Simulation summary

According to r2SCAN, K2Ba6Cr2ZrTiRu4O24 in C2/m has a density of 6.30 g/cm^3, a signed distance to the hull of all other phases (positive above) of 52 meV/atom and a cohesive energy of 5.53 eV/atom.

At the r2SCAN+U, with HSE06's ε∞ level, magnesium cobalt oxide (Mg2CoO4) in P4122 shows a frequency of the highest optical mode at the Γ point (LO–TO splitting included) of 747 1/cm.

According to r2SCAN+rVV10, Zn6Mn2As2Te5 in P42/nmc has a heat of formation of -0.46 eV/atom.

At the r2SCAN+DMFT at 600 K with a fixed double counting, paramagnetic level, intermetallic Ti3NbCo8Al4 in Pm-3m (double counting: fixed, bands: r2scan, kelvin: 600) shows a PM-state E_gap (DMFT) of 0.0 eV, a largest long-lived local moment of the paramagnet along a single axis from dynamical mean-field theory of 0.36 Bohr magnetons and a largest equal-time local moment along one axis in DMFT of 1.69 Bohr magnetons.

According to HSE06, CuIn4O3(OH)9 in P1 has a calculated minimum direct energy gap of 2.76 eV and a calculated band gap including spin-orbit coupling of 2.62 eV.

At the r2SCAN level, TlGeSe3 in R-3c shows a density of 5.41 g/cm^3, a signed distance to the hull of all other phases (positive above) of 250 meV/atom, a cohesive energy of 2.84 eV/atom and a DOS at the Fermi level of 0.44 per eV per atom.

At the r2SCAN+U level, zinc tungsten oxide (ZnWO3) in Fddd shows a heat of formation of -1.77 eV/atom.

At the r2SCAN+rVV10 level, ZnB4Sb3 in P1 shows a heat of formation of 0.02 eV/atom.

At the r2SCAN level, intermetallic Mn2FeCo in P4/mmm shows a heat of formation of -0.02 eV/atom.

According to r2SCAN+U, SrAcFeReO6 in P4/mmm has a density of 8.53 g/cm^3 and a signed distance to the hull of all other phases (positive above) of 48 meV/atom.

At the r2SCAN+rVV10 level, iridium vanadium oxide (Ir2VO7) in Pnma shows a density of 8.14 g/cm^3, a signed distance to the hull of all other phases (positive above) of 62 meV/atom, a cohesive energy of 5.42 eV/atom and a DOS at the Fermi level of 0.25 per eV per atom.

At the r2SCAN level, hafnium carbide (Hf5C2) in P-3m1 shows a density of 12.72 g/cm^3, a cohesive energy of 7.35 eV/atom and a DOS at the Fermi level of 0.417 per eV per atom.

At the r2SCAN level, K4LiMn3H12 in Im-3m shows a net spin moment of 0.00 μ_B/atom.

At the r2SCAN+rVV10 level, Mn(SCN)2(001) surface in C2/m shows an E_vac − E_VBM of 5.85 eV.

According to r2SCAN, Sc3ZrCo3Pd4Sn4 in R3m has an average volume per atom of 17.4 Å3/atom.

At the vdW-DF3-opt2 level, AgSbTeS in Pnma shows an average volume per atom of 27.6 Å3/atom.